Simulation summary

At the r2SCAN level, rhombohedral H$_6$SiSr (R$\bar{3}$m, rhombohedral) shows an occupation n_3p per Si atom of 2.7, a centroid of the occupied Si 3p PDOS (E$_{VBM}$ = 0) of -3.96 eV, an occupation n_1s per H atom of 1.3 and a centroid of the occupied H 1s PDOS (E$_{VBM}$ = 0) of -2.71 eV.
According to r2SCAN, orthorhombic Au$_3$Pd$_7$Zn$_2$ (Fmmm, orthorhombic) has a d$_{NN}$(Pd–Zn) of 2.74 Å, a d$_{NN}$(Pd–Au) of 2.75 Å and a shortest Pd–Pd distance of 2.78 Å.
According to r²SCAN+rVV10, orthorhombic C$_7$H$_9$FO$_3$ (P2$_1$2$_1$2$_1$, orthorhombic) has an energy above the convex hull of 240 meV per atom, an atomization energy per atom of 4.67 eV/atom and a density of 1.48 g/cc.
At the r²SCAN+U level, orthorhombic Al$_2$MnO$_8$W (Cmmm, orthorhombic) shows a formation energy from the elements of -2.6 eV/atom.